Formula, Space group, System, Functional, Remark, Conduction-band effective mass [m_0]
ordered Na₀.₂₅Li₀.₇₅BeSb, #107, -, DFT-r2SCAN, -, 0.32
La2SeF2Cl2, R-3m, "sheet, 1 layer", HISS, -, 0.47
MgMnBr6, P-1, -, DFT-r2SCAN, doubtful, 1.13
SnTaNbO₆, #8, -, DFT (LDA), -, 1.00
ordered Sn₀.₅Ge₀.₅Se, #14, "ultrathin sheet, thickness 1 layer", DFT (LDA), -, 0.23
AgBi₂S₃F, #11, -, DFT-r2SCAN, -, 0.49
YHBrI, #164, "ultrathin sheet, 2 ML", rVV10, -, 1.37
Ba₂SeH₂, #164, -, DFT-r2SCAN, -, 0.66
HfZrSe6, P-1, -, r²SCAN+rVV10, -, 0.42
ordered Cs₀.₅Rb₀.₂₅K₀.₂₅CdP, #12, -, AM05, -, 0.05
Bi₅SbS₃Te₆, #8, "ultrathin sheet, thickness 1 layer", rVV10, -, 0.12
Sb₆SeTe₈, #12, -, r²SCAN+rVV10, doubtful: the gap is so narrow that the bands may be inverted, 0.10
Zn₁₂Sb₅As₃O₂₄, #1, -, optB86b-vdW, -, 1.89
SrAg₂GeS₄, #31, -, TM, -, 0.22
ordered Sn₀.₅Si₁.₅S₃, #146, -, rev-vdW-DF2, -, 0.72
KNaPH, #156, -, DFT (LDA), -, 0.24
Pb₆STeSe₄, #8, -, DFT-r2SCAN, doubtful, 0.16
InLaSe₃, #11, -, OFR2, -, 0.24
Sc4HfTiO10, Amm2, -, DFT-PBEsol, -, 3.17
BaVAsO₆, #149, -, DFT-HSE06, -, 1.05
MgZnHfO₄, #8, -, MS-B86bl, -, 0.41
ordered Mg₀.₈Zn₀.₂Se, #160, -, N12-SX, -, 0.20
AcScTeO₆, #149, -, DFT-r2SCAN, -, 0.54
ZrTeSe₄, #12, -, TM, -, 0.17
Mg₂CdS₂Se, #36, -, DFT (LDA), -, 0.19
ordered Cd₀.₂₅Zn₀.₇₅Se₀.₅Te₀.₅, #160, -, DFT-PBEsol, -, 0.07
ZrSnSe₄, #36, -, rVV10, doubtful, 0.40
ScSbS₃, #12, -, rev-vdW-DF2, -, 0.66
Sn₃S₄Se₂, #12, "ultrathin sheet, 2 ML", rev-vdW-DF2, doubtful, 0.35
CaMg₂S₃, #71, -, HISS, doubtful, 0.41
Cs₄IrS₄, #12, -, DFT-HSE06, not the ground state, 1.51
LiMnCl3, R-3, -, SCAN, doubtful, 3.07